Simulation summary

MS2 predicts that cubic Nb6BiSb in Pm-3, No. 200 has a mean density of states in a window of roughly ±0.2 eV centred on EF of 0.436 states/eV per atom. LDA predicts that cubic TlBi in Pm-3m, No. 221 has a mean density of states in a window of roughly ±0.2 eV centred on EF of 0.582 states/eV per atom. GGA-PBEsol gives tetragonal PdIrGe in P4/nmm, No. 129 a mean density of states in a window of roughly ±0.2 eV centred on EF of 0.694 states/eV per atom. LDA predicts that trigonal ReSSe in P-3m1, No. 164 has a mean density of states in a window of roughly ±0.2 eV centred on EF of 0.627 states/eV per atom, a VRH shear modulus G of 34.00 GPa, an E_Hill of 86.45 GPa, an elastic stiffness constant C11 of 153.4 GPa, an elastic stiffness constant C12 of 4.28 GPa and an elastic stiffness constant C13 of 47.32 GPa. rSCAN gives orthorhombic Pb2PdO3 in Immm, No. 71 a mean density of states in a window of roughly ±0.2 eV centred on EF of 0.108 states/eV per atom. r²SCAN gives Te2O3Se3 in Cmm2 (at 4 GPa) a mean density of states in a window of roughly ±0.2 eV centred on EF of 0.581 states/eV per atom. PW91 predicts that cubic Cd3Bi2 in Pn-3m, No. 224 (remark: doubtful) has a mean density of states in a window of roughly ±0.2 eV centred on EF of 0.400 states/eV per atom. RPBE predicts that orthorhombic HfSi in Cmmm, No. 65 has a mean density of states in a window of roughly ±0.2 eV centred on EF of 0.479 states/eV per atom. r²SCAN gives monoclinic Nb2W2Mo in Cm, No. 8 (+3% biaxial strain in the (001) plane, other dimensions held) a mean density of states in a window of roughly ±0.2 eV centred on EF of 0.527 states/eV per atom, an energy relative to the unstrained structure of 46.68 meV/atom and an average of the two in-plane principal stresses (tension taken as positive) of 14.38 GPa. r²SCAN gives orthorhombic NbW6 in Fmmm, No. 69 a mean density of states in a window of roughly ±0.2 eV centred on EF of 0.374 states/eV per atom. GGA-PBE gives orthorhombic HfZr2N3 in Immm, No. 71 (+2% biaxial strain in the (100) plane) a mean density of states in a window of roughly ±0.2 eV centred on EF of 0.332 states/eV per atom. LAK predicts that TaSi3C3Sn in Pmm2 has a mean density of states in a window of roughly ±0.2 eV centred on EF of 0.297 states/eV per atom. GGA-PBEsol predicts that hexagonal WNbS4 in P-6m2, No. 187 (+1% biaxial strain in the (0001) plane) has a mean density of states in a window of roughly ±0.2 eV centred on EF of 0.430 states/eV per atom. GGA-PBE gives orthorhombic WMo2 in Fmmm, No. 69 (+1.5% biaxial strain in the (001) plane) a mean density of states in a window of roughly ±0.2 eV centred on EF of 0.561 states/eV per atom, a mean magnitude of the group velocity on the Fermi surface of 7.307 10⁵ m/s, an energy relative to the unstrained structure of 9.539 meV/atom and an average of the two in-plane principal stresses (tension taken as positive) of 6.433 GPa. GGA-PBEsol predicts that orthorhombic CuAuGe2 in Pmn2_1, No. 31 has a mean density of states in a window of roughly ±0.2 eV centred on EF of 0.316 states/eV per atom. GGA-PBEsol gives orthorhombic MnFe2Co in Immm, No. 71 a mean density of states in a window of roughly ±0.2 eV centred on EF of 0.999 states/eV per atom, a mean magnitude of the group velocity on the Fermi surface of 2.831 10⁵ m/s, a spin polarisation near the Fermi level of 27.64 %, a maximum spin magnetic moment on a single atom of 2.093 μB, an unscreened plasma energy averaged over polarisation directions of 5.075 eV and a mean ρ0 × λ over crystal directions of 7.355 10⁻¹⁶ Ω m². r²SCAN predicts that hexagonal ZrNiCu in P-62m, No. 189 (+1.5% uniaxial strain along [1-100]) has a mean density of states in a window of roughly ±0.2 eV centred on EF of 0.688 states/eV per atom, an energy relative to the unstrained structure of 0.946 meV/atom and a uniaxial normal stress (compression negative) of 1.403 GPa. r²SCAN predicts that cubic NbRu2Al in Fm-3m, No. 225 has a mean density of states in a window of roughly ±0.2 eV centred on EF of 0.040 states/eV per atom, a VRH shear modulus G of 133.9 GPa, an E_Hill of 340.8 GPa, an elastic stiffness constant C11 of 438.1 GPa, an elastic stiffness constant C12 of 155.1 GPa and an elastic stiffness constant C44 of 129.1 GPa. LAK predicts that monoclinic GeSiCSn in Pm, No. 6 (-1.5% biaxial strain in the (010) plane, other dimensions held) has a mean density of states in a window of roughly ±0.2 eV centred on EF of 0.286 states/eV per atom. LAK gives trigonal RuZr2N3 in P-3m1, No. 164 a mean density of states in a window of roughly ±0.2 eV centred on EF of 0.356 states/eV per atom. r²SCAN gives TiCrP in P-62m (at 10 GPa) a mean density of states in a window of roughly ±0.2 eV centred on EF of 0.458 states/eV per atom. LDA predicts that ZnCNi3 in Pm-3m has a mean density of states in a window of roughly ±0.2 eV centred on EF of 0.807 states/eV per atom. PW91 gives NiAs-type MoN (+4.5% shear strain between [0001] and [11-20]) a mean density of states in a window of roughly ±0.2 eV centred on EF of 0.494 states/eV per atom, a mean magnitude of the group velocity on the Fermi surface of 6.526 10⁵ m/s, an energy relative to the unstrained structure of 16.77 meV/atom and a shear stress σs of 11.78 GPa. GGA-PBE predicts that rhombohedral CrZr3N4 in R-3m, No. 166 (remark: doubtful) has a mean density of states in a window of roughly ±0.2 eV centred on EF of 0.295 states/eV per atom.